Calculated properties

| Crystal | Space group | Method | Remark | Top optical phonon [cm-1] |
|---|---|---|---|---|
| ordered InP0.5As0.25Sb0.25 | #121 | GGA-PBEsol | without LO-TO splitting | 299 |